Computed values

formula  system  theory  remark  result
gaseous Mo((CH3)3CNH)((CH3)3CN)(NH2NH)Cl2  -  ωB97X-D3(BJ)  -  μ_tot 6.78 D
gaseous Y(hfac)3(C4H6N2)2 (C4H6N2 has SMILES Cn1ccnc1)  from the crystal with space group C2/c, 2 formula units per primitive cell, hypothetical packing copied from the Dy analogue, an ordered model of a disordered crystal  rev-vdW-DF2  -  total dipole moment μ_tot 3.07 D; lowest harmonic wavenumber 8 cm⁻¹; average Y-O bond distance 2.340 Å; average Y-N bond distance 2.482 Å
gaseous Ir(SiH2Cl)Cl4  -  ωB97X-D3(BJ)  a species has a lower, rearranged form  μ_tot 1.52 D
gaseous La(C11H20NO2)3 (C11H20NO2 has SMILES COCCN=C(C)C=C([O-])C(C)(C)C)  from the crystal with space group P21/c, 4 formula units per primitive cell, hypothetical packing copied from the Gd analogue  rev-vdW-DF2  -  total dipole moment μ_tot 4.28 D; average La-O bond distance 2.515 Å; average La-N bond distance 2.741 Å
gaseous Ti(NH2)3F  -  ωB97X-D3(BJ)  -  μ_tot 2.22 D
gaseous Y(NH2NH)Cl2  -  ωB97X-D3(BJ)  -  μ_tot 5.39 D
gaseous Ir(C10H16)(C5Me5) (C10H16 has SMILES CC1=C(C)C(C)C(C)=C1C)  from the crystal with space group Pbca, 8 formula units per primitive cell, hypothetical packing copied from the Rh analogue  rev-vdW-DF2  -  total dipole moment μ_tot 1.23 D; average Ir-C bond distance 2.197 Å
gaseous WH(CH3CH2O)Cp2  -  ωB97X-D3(BJ)  -  μ_tot 2.39 D
gaseous TiC17H34O6, the monomer of Ti2(C8H13O3)2(OiPr)6 (C8H13O3 has SMILES CC([O-])=CC(=O)OC(C)(C)C)  from the crystal with space group P-1, 2 formula units per primitive cell, hypothetical packing copied from the Zr analogue  rev-vdW-DF2  -  total dipole moment μ_tot 1.07 D
gaseous ZnBr2  from the crystal with space group I41/acd, 16 formula units per primitive cell  rev-vdW-DF2  -  total dipole moment μ_tot 0.00 D; lowest harmonic wavenumber 81 cm⁻¹
gaseous triplet RuH(OC6H5)(acac)2(CO)  acac: acetylacetonate  ωB97X-D3(BJ)  a species has a lower, rearranged form; a species is a high-lying triplet, not what would really form  μ_tot 4.31 D
gaseous TaH(O)Cp2  -  ωB97X-D3(BJ)  -  μ_tot 3.89 D
gaseous PtMe2(PMe3)  name: dimethyl(trimethylphosphine)platinum  ωB97M-V without VV10//ωB97X-D3(BJ)  -  μ_tot 4.98 D
gaseous Co(CH3)Cp  -  ωB97X-D3(BJ)  -  μ_tot 1.37 D
gaseous YbC13F18H13O5, the monomer of Yb2(dme)2(C3HF6O)6 (C3HF6O has SMILES [O-]C(C(F)(F)F)C(F)(F)F)  from the crystal with space group P21/c, 2 formula units per primitive cell, an ordered model of a disordered crystal  rev-vdW-DF2  -  total dipole moment μ_tot 8.37 D
gaseous [RhCl(PF3)2]2  -  PBE0-D3(BJ)  -  molecular dipole 0.85 D
gaseous Zr(SiMe3)(OMe)3  name: trimethoxo(trimethylsilyl)zirconium  ωB97M-V without VV10//ωB97X-D3(BJ)  -  μ_tot 2.78 D
gaseous RuH(dmbd)(PH2)(CO)2  dmbd: 2,3-dimethylbutadiene  ωB97X-D3(BJ)  a species has a lower, rearranged form  μ_tot 4.48 D
gaseous Os(C16H20) (C16H20 has SMILES CC(C)(c1ccc[cH-]1)C(C)(C)c1ccc[cH-]1)  from the crystal with space group P21/c, 12 formula units per primitive cell, hypothetical packing copied from the Ru analogue  rev-vdW-DF2  -  total dipole moment μ_tot 1.55 D; average Os-C bond distance 2.182 Å
gaseous Re(C5H4NO)(CO)4 (C5H4NO has SMILES [O-]C=C1C=CC=N1)  from the crystal with space group P21/c, 4 formula units per primitive cell  rev-vdW-DF2  a free molecule wasn't fully relaxed  total dipole moment μ_tot 3.47 D; lowest harmonic wavenumber 48 cm⁻¹; average Re-C bond distance 1.969 Å; average Re-O bond distance 2.177 Å; average Re-N bond distance 2.153 Å